r2SCAN, harmonic gives trigonal Al1 Ni3 O6 (space group P-3m1, No. 164) a r2SCAN maximum zone-center phonon frequency without the nonanalytic correction of 795 1/cm, a most negative vibrational frequency with the r2SCAN meta-GGA (0 if all frequencies are real) of -210 1/cm, a minimum optical phonon frequency at q = 0 (r2SCAN, imaginary given as negative) of -149 1/cm, a maximum phonon frequency (r2SCAN) of 801 1/cm and an ω$_{min}$ at cell-doubling q-points (r2SCAN, negative if imaginary) of -210 1/cm.